Simulation summary

SevenNet-l3i5 (machine-learned potential) predicts that wurtzite CdS in P63mc has a frequency of the lowest Γ-point optical mode (negative values denote imaginary frequencies) of 40.46 cm^-1.